| Compound | System | Functional | Remark | Result |
|---|---|---|---|---|
| Si-rich a-SiN:H with 13 at.% H (Si52N56H16 model) | one NH3 molecule, most stable location in one simulation box, center-to-nearest-atom distance in undisturbed glass: 2.31 Å, shortest contact: N···Si 1.99 Å | r2SCAN+rVV10 | not checked against measurements; the glass is a bond-switching model; for the intact gas, which may also react with the glass | solution energy (from the free gas, negative if bound) -0.96 eV; zero-point correction to the solution energy 0.16 eV |
| H diffusion along the coincidence interface of Mo(110) with Si-terminated 3C-SiC(111) | domain-matched at 6:5 surface unit cells, 19.5° twist, SiC carrying strains of 2.3% and 0.2% | DFT (PBEsol) | the same calculation in r2SCAN missed its lab check; an idealized interface | energy of the substitutional H above the most stable state of H there 1.03 eV; energy of the interstitial H above the most stable state of H there 0.00 eV |